Simulation summary

At the r2SCAN+rVV10 level, I-42d ZnSnP2(110) on P-4m2 InGaAs2(112) [zincblende (110)], fit 2 (remark: not checked against measurements) shows a valence offset (film less substrate) of -0.35 eV and a conduction offset (film less substrate) of 0.70 eV.
At the a dielectric-dependent hybrid + spin-orbit coupling level, the interface of BaZrO3 with SrZrO3, strained to BaZrO3 (001) shows a hole barrier from the first layer into the second of 0.185 eV, a computed first layer's gap of 5.163 eV and a computed second layer's gap of 5.772 eV.
According to r2SCAN+rVV10 with HSE06 band edges, P21/c Sr2B2O5(101) on P42/mnm GeO2(100) has a valence offset (film less substrate) of 3.08 eV and a conduction offset (film less substrate) of 5.50 eV.
According to r2SCAN+rVV10, MAX-phase Ti2AlN(10-10)/zircon-type ZrSiO4(100) (remark: this method failed a lab check: work of separation) has a work of separation of 0.78 J/m².